When N on the O site complexed with N on the O site in baddeleyite (O2Zr) (charge +2, spin 1, on the O site with 3 Zr at a mean 2.09 Å and the O site with 3 Zr at a mean 2.09 Å, about C1 symmetry, nucleus: Zr with 6 O at 2.08 to 2.26 Å and 1 N at 2.29 Å, 3.04 Å from the atom with the most spin) is calculated with r²SCAN on HSE06 geometries (remark: the ground state is unsure; the isotropic part lacks core polarization; in a test radical the isotropic part was over 25% off the all-electron value), the ⁹¹Zr anisotropic hyperfine coupling constant b (A∥ = a + 2b) is -3.13 MHz.